First-principles data

## zirconium ruthenium sulfide ZrRuS (space group F-43m)
r²SCAN results
calculated min. direct gap: 0.321 eV

## Cu2SrSiS3Se (space group P1)
mTASK results
calculated min. direct gap: 2.561 eV

## ordered In0.5Al0.5P0.25As0.75 (space group P3m1), -2.4% biaxial strain in the (10-10) plane
DD-RSH-CAM results
calculated min. direct gap: 1.728 eV

## Ge7S3Se4 (space group R3m)
PBEsol0 results
remark: doubtful
calculated min. direct gap: 0.988 eV

## Ca2CuO2I (space group R-3m)
HSE results
calculated min. direct gap: 3.835 eV

## silver antimony selenide (AgSbSe2) (space group Pnma)
v2-sregTM results
calculated min. direct gap: 1.098 eV

## S (space group C2221)
HSE06+D3 results
calculated min. direct gap: 2.958 eV

## ordered Mg0.8Zn0.2O (space group I4/m)
DD-RSH-CAM results
calculated min. direct gap: 7.381 eV

## SnSi3 (space group Pmmn)
HSE results
calculated min. direct gap: 0.940 eV

## ordered Mg0.2Cd0.8Se (space group I-4)
HLE17 results
calculated min. direct gap: 1.877 eV

## zincblende gallium antimonide (space group F-43m), +2.4% biaxial strain in the (111) plane, other dimensions held
sX-LDA results
remark: doubtful: the gap is so narrow that the bands may be crossed or inverted
calculated min. direct gap: 0.118 eV
experimental value: unstrained GaSb (sphalerite, F-43m): band gap 0.7 eV

## lithium potassium bismuth chloride LiK2BiCl6 (space group R3), on the lattice of LiAg2BiCl6
DFT-LDA results
calculated min. direct gap: 3.902 eV

## AgNCO (space group Cmcm), +2% biaxial strain in the (100) plane
M11-L results
calculated min. direct gap: 2.616 eV

## Cs2Se (space group Fdd2)
RS-DDH results
calculated min. direct gap: 3.811 eV

## magnesium boron nitride (Mg3BN3) (space group P4/mmm), +3% biaxial strain in the (001) plane
HSE results
calculated min. direct gap: 1.198 eV

## Al4PAsSb2 (space group R3m)
SCAN0 results
calculated min. direct gap: 2.149 eV